Within DFT (r2SCAN), the largely disordered Al3Y–amorphous HfO2 interface, with 7 O/nm² at the interface (remark: a learned potential made the glass) is found to have an electrode work function (WF) after interface cleavage of 3.916 eV.

the crystalline Os3Ru–amorphous ZrO2 interface, with 4.5 O/nm² at the interface was studied in DFT (r2SCAN) (remark: a learned potential made the glass), where its electrode work function (WF) after interface cleavage equals 6.041 eV and its unrelaxed W_sep equals 2.173 J m⁻².